DFT results

GeMg2N4Si (Pc, no. 7); DFT (LDA); average electron effective mass 0.31 mₑ
AlGa3Se4Te2 (Cm, no. 8); DFT (r2SCAN); average electron effective mass 0.20 mₑ
KLaS2 (P63/mmc); r2SCAN+D3(BJ)-ATM; average electron effective mass 0.73 mₑ
BaMg7O8 (P-6m2, no. 187); AM05; average electron effective mass 0.27 mₑ